Computed values

Crystal	Space group	Case	Functional	Remark	Heat of formation [eV per atom]	lab value
NbWZrS6	-	2D sheet	PET-OMAD-S (machine-learned potential)	-	-1.1	-
NaLiNb2Se6	R32	-	GGA-PBE	-	-0.7	-
LuPdGa2	#65	-	PET-OMAD-S (machine-learned potential)	doubtful: it relaxed to a cell whose proportions differ from the given one's by over 8%	-0.7	-
ZnSO4	#216	-	SevenNet-0 (machine-learned potential)	-	-1.4	ZnSO4 (orthorhombic, Pnma): formation enthalpy = -982.8 kJ/mol (298 K)
LuTaS4	#115	-	SevenNet-0 (machine-learned potential)	-	-1.2	-
NaBa2Ta3O10	#123	-	GGA-PBE	-	-2.8	-
In4TeSeS2	#156	-	PBE+D3	doubtful: it includes the strain energy of another functional's geometry	-0.5	-
Mg2ZrHfS6	#146	-	PET-OMat-S (machine-learned potential)	-	-1.5	-